| formula | symmetry | case | theory | softest optical mode frequency at q = 0 (negative if unstable) [cm-1] |
|---|---|---|---|---|
| WO3 | Pm-3m | -2% uniaxial strain along [110] | r2SCAN | -284.6 |